CaPtSn [P31m], neutral C interstitial, 27-atom cell; GGA-PBEsol; density of states within about 0.4 eV of the Fermi level 0.472 states/eV per atom
Ti2Mo2C3 [#166], N_C (next to 6 Ti), 1 in 12; r2SCAN+SOC; density of states within about 0.4 eV of the Fermi level 0.291 states/eV per atom
YSc2S3 [#164], (10-10) facet, 9.6 Å film; HSEsol+SOC; computed band gap 0.00 eV
Ba3YHf2O9 [#164], neutral V_Ba (site 2 of 2), 30-atom cell; r²SCAN; mean outward shift of the defect site's first shell of neighbours 0.065 Å; largest shift of a host atom 0.138 Å
WSnS2Se2 [#187], Pb_Sn, 1 in 4; rVV10; density of states within about 0.4 eV of the Fermi level 0.396 states/eV per atom
ordered GeSe0.5Te0.5 [#26], 2D sheet, 2 layers; HSE (remark: doubtful); electron affinity 3.44 eV
NaPoSeS [#22]; r²SCAN; density of states within about 0.4 eV of the Fermi level 0.225 states/eV per atom
Cs2PtF6 [#164], (11-20) facet, 9.3 Å film; TASK; computed smallest direct gap 2.879 eV
Ba3GeO5 [#215], Na_Ba, 1 in 12; GGA-PBEsol; substitution energy 3.60 eV
KNaCu2Te2 [P-3m1], Sb substituting for Te, 1 in 8; GGA-PBEsol (remark: doubtful); net spin moment of the cell 0.238 μB; largest spin moment on one atom 0.027 μB
Rb2Sb2Al2O7 [#164], (10-11) facet, 12.7 Å film; GGA-PBEsol; computed band gap 1.97 eV
BaCo2Ge2 [#139], (100) facet, 4.0 Å film; GGA-PBEsol; density of states within about 0.2 eV of the Fermi level 0.701 states/eV per atom; largest spin moment on one atom 0.501 μB
GeS2 [#43], (010) facet, 9.4 Å film; GGA-PBEsol; ionization potential 6.25 eV
CrFeAs [#189], Nb_Cr, 1 in 9; GGA-PBEsol (remark: not the ground state); substitution energy -1.17 eV
BaAgInP2 [C2/m], (110) surface, 8.1 Å film; HSE12; computed band gap 1.63 eV
Rh2Sb [#62], (100) facet, 5.7 Å film; HSE; work function 4.72 eV